DFT results

We ran DFT-HSE06 on a substitutional S dopant next to a substitutional In dopant in elemental silicon-I (charge 0, spin 1/2, about C3v symmetry, nucleus: Si with 4 Si at 2.36 to 2.37 Å, 5.87 Å from the atom with the most spin, mean of 6 alike) (remark: probably depends on the cell's size; the isotropic part lacks core polarization) and found that its weakest principal silicon-29 hyperfine coupling is -18.8 MHz, its ²⁹Si hyperfine parameter A_2 (principal values ordered by magnitude) is -19.1 MHz and its largest-magnitude principal component of A(²⁹Si) is -20.6 MHz.
When a S-on-O substitution next to a N-on-O substitution in α-quartz silicon(IV) oxide (P3221, #154) (charge 0, spin 1/2, about C1 symmetry, nucleus: Si with 3 O at 1.60 to 1.61 Å and 1 S at 2.09 Å, 4.33 Å from the atom with the most spin) is calculated with DFT-HSE06 (remark: the isotropic part lacks core polarization), the weakest principal silicon-29 hyperfine coupling is -2.99 MHz, the ²⁹Si hyperfine parameter A_2 (principal values ordered by magnitude) is -3.16 MHz and the largest-magnitude principal component of A(²⁹Si) is -6.89 MHz.